Na8Ba4Mg3Zn(PO4)8 (P-1), interstitial Na / DFT-r2SCAN / effective volume of one added sodium atom 62.0 Å^3
BaPbF6 (R-3), Na interstitial / DFT-r2SCAN / effective volume of one added sodium atom 48.4 Å^3 / change in total magnetization of the cell upon insertion of one Na atom 0.00 μ_B